La1 O3 Sb1 (space group P2₁/m)
functional: r2SCAN+rVV10
occupation n_5d per La atom: 1.1
occupied La 5d band center relative to the valence band maximum: -3.84 eV
occupation n_4f per La atom: 0.2
occupied La 4f band center relative to the valence band maximum: -2.84 eV
occupation n_5s per Sb atom: 1.3
occupied Sb 5s band center relative to the valence band maximum: -7.07 eV

Al3 Ga1 Zr2 (space group R3̄m)
functional: r2SCAN meta-GGA
occupation n_3p per Al atom: 2.2
aluminum 3p band centre (filled states only, Fermi level at zero): -3.90 eV

rhombohedral NaN₃
functional: r2SCAN meta-GGA
occupation n_2p per N atom: 3.3
occupied N 2p band center relative to the valence band maximum: -4.26 eV

Hf1 Nb1 Sn1 (space group I4/mmm)
functional: r2SCAN meta-GGA
occupation n_5p per Sn atom: 3.0
tin 5p band centre (filled states only, Fermi level at zero): -2.99 eV

Cd2 Mg1 O6 Ru1 (space group P2₁/c)
functional: r2SCAN meta-GGA
occupation n_4d per Cd atom: 9.9
cadmium 4d band centre (filled states only, Fermi level at zero): -7.02 eV
occupation n_4d per Ru atom: 5.4
ruthenium 4d band centre (filled states only, Fermi level at zero): -4.77 eV
occupation n_2p per O atom: 5.1
oxygen 2p band centre (filled states only, Fermi level at zero): -2.91 eV

Au1 Ga2 Sn1 Sr1 (space group Imm2)
functional: r2SCAN meta-GGA
occupation n_5s per Sn atom: 1.4
tin 5s band centre (filled states only, Fermi level at zero): -7.43 eV
occupation n_5p per Sn atom: 2.8
tin 5p band centre (filled states only, Fermi level at zero): -3.31 eV

In2 Ir1 La5 (space group Pbam)
functional: r2SCAN meta-GGA
occupation n_5s per In atom: 1.2
indium 5s band centre (filled states only, Fermi level at zero): -5.16 eV
occupation n_5p per In atom: 2.2
indium 5p band centre (filled states only, Fermi level at zero): -1.02 eV

C₂₈H₂₈Br₂Cd₂N₄O₁₀ (space group P1̄)
functional: r2SCAN+rVV10
occupation n_2p per C atom: 2.7
occupied C 2p band center relative to the valence band maximum: -5.05 eV
occupation n_2p per O atom: 4.8
occupied O 2p band center relative to the valence band maximum: -3.47 eV
occupation n_4p per Br atom: 5.1
occupied Br 4p band center relative to the valence band maximum: -2.60 eV

antiperovskite La3InO (space group Pm-3m)
functional: r2SCAN+rVV10
occupation n_5p per In atom: 2.2
indium 5p band centre (filled states only, Fermi level at zero): -1.46 eV
occupation n_2p per O atom: 4.7
oxygen 2p band centre (filled states only, Fermi level at zero): -5.49 eV

CsTlAg2F6 (space group R3)
functional: r2SCAN meta-GGA
occupation n_4d per Ag atom: 9.9
occupied Ag 4d band center relative to the valence band maximum: -0.95 eV
occupation n_2p per F atom: 5.7
occupied F 2p band center relative to the valence band maximum: -3.62 eV

Y3Sc3CuTe2 (space group P-62m)
functional: r2SCAN meta-GGA
occupation n_5s per Te atom: 1.6
tellurium 5s band centre (filled states only, Fermi level at zero): -12.69 eV
occupation n_5p per Te atom: 4.5
tellurium 5p band centre (filled states only, Fermi level at zero): -4.51 eV

Ag1 Ba4 Pd2 (space group Cm)
functional: r2SCAN meta-GGA
occupation n_5p per Ba atom: 6.0
barium 5p band centre (filled states only, Fermi level at zero): -14.27 eV
occupation n_4d per Pd atom: 9.7
palladium 4d band centre (filled states only, Fermi level at zero): -2.67 eV
occupation n_4d per Ag atom: 9.9
silver 4d band centre (filled states only, Fermi level at zero): -4.97 eV

UCm2N4 (space group Pbam)
functional: r2SCAN meta-GGA
occupation number n_5f per Cm atom: 7.1
centre of the filled Cm 5f band with respect to the valence band maximum: -1.83 eV
occupation n_2p per N atom: 3.8
occupied N 2p band center relative to the valence band maximum: -2.22 eV

Cr3 Nb2 Si3 (space group Amm2)
functional: r2SCAN meta-GGA
occupation n_4d per Nb atom: 4.4
niobium 4d band centre (filled states only, Fermi level at zero): -2.53 eV
occupation n_3d per Cr atom: 5.2
chromium 3d band centre (filled states only, Fermi level at zero): -2.27 eV
occupation n_3p per Si atom: 2.9
silicon 3p band centre (filled states only, Fermi level at zero): -3.97 eV

alpha-BaB₂O₄
functional: r2SCAN meta-GGA
occupation n_5p per Ba atom: 5.9
occupied Ba 5p band center relative to the valence band maximum: -9.95 eV
occupation n_2p per B atom: 1.1
occupied B 2p band center relative to the valence band maximum: -4.68 eV
occupation n_2p per O atom: 5.0
occupied O 2p band center relative to the valence band maximum: -2.64 eV

Cl5 In2 Ti1 (space group Cm)
functional: r2SCAN+U+rVV10
occupation n_5s per In atom: 1.9
occupied In 5s band center relative to the valence band maximum: -2.51 eV
occupation n_5p per In atom: 0.8
occupation n_3d per Ti atom: 2.4
occupied Ti 3d band center relative to the valence band maximum: -2.64 eV
occupation n_3p per Cl atom: 5.4

Ba1 Nb1 O6 Sr1 Zr1 (space group F4̄3m)
functional: r2SCAN meta-GGA
occupation n_5p per Ba atom: 5.9
barium 5p band centre (filled states only, Fermi level at zero): -14.21 eV
occupation n_4d per Zr atom: 2.0
zirconium 4d band centre (filled states only, Fermi level at zero): -6.02 eV
occupation n_4d per Nb atom: 2.8
niobium 4d band centre (filled states only, Fermi level at zero): -6.03 eV

Cr1 K2 Ni2 Se4 (space group C2/m)
functional: r2SCAN meta-GGA
occupation n_4p per Se atom: 4.9
selenium 4p band centre (filled states only, Fermi level at zero): -3.28 eV

Bi2 Mg1 Pt2 Ti1 (space group I4̄2d)
functional: r2SCAN meta-GGA
occupation n_3d per Ti atom: 2.8
titanium 3d band centre (filled states only, Fermi level at zero): -2.10 eV
occupation n_5d per Pt atom: 9.1
platinum 5d band centre (filled states only, Fermi level at zero): -3.98 eV
occupation n_6s per Bi atom: 1.8
bismuth 6s band centre (filled states only, Fermi level at zero): -11.67 eV

Sr4Sn3VO12 (space group Fmmm)
functional: r2SCAN+U
occupation n_5s per Sn atom: 0.5
occupied Sn 5s band center relative to the valence band maximum: -8.29 eV
occupation n_5p per Sn atom: 0.9
occupied Sn 5p band center relative to the valence band maximum: -5.51 eV
occupation n_3d per V atom: 2.9
occupied V 3d band center relative to the valence band maximum: -3.65 eV

Fe3 Mo6 N2 Rh1 (space group P2₁)
functional: r2SCAN meta-GGA
occupation n_4d per Mo atom: 5.1
molybdenum 4d band centre (filled states only, Fermi level at zero): -3.00 eV
occupation n_3d per Fe atom: 6.6
iron 3d band centre (filled states only, Fermi level at zero): -2.93 eV
occupation n_4d per Rh atom: 8.2
rhodium 4d band centre (filled states only, Fermi level at zero): -3.16 eV

Ga1 La2 Ni4 Sn3 (space group P4̄m2)
functional: r2SCAN meta-GGA
occupation n_5d per La atom: 2.2
lanthanum 5d band centre (filled states only, Fermi level at zero): -2.38 eV
occupation n_4f per La atom: 0.2
lanthanum 4f band centre (filled states only, Fermi level at zero): -1.61 eV
occupation n_3d per Ni atom: 8.9
nickel 3d band centre (filled states only, Fermi level at zero): -1.69 eV

F6 In1 Sc1 Tl2 (space group R3̄)
functional: r2SCAN meta-GGA
occupation n_5s per In atom: 1.7
occupied In 5s band center relative to the valence band maximum: -1.50 eV
occupation n_5p per In atom: 0.5
occupied In 5p band center relative to the valence band maximum: -4.66 eV
occupation n_2p per F atom: 5.6
occupied F 2p band center relative to the valence band maximum: -4.13 eV

Ba1 La1 Ni10 (space group Pmmm)
functional: r2SCAN meta-GGA
occupation n_3d per Ni atom: 8.9
nickel 3d band centre (filled states only, Fermi level at zero): -1.81 eV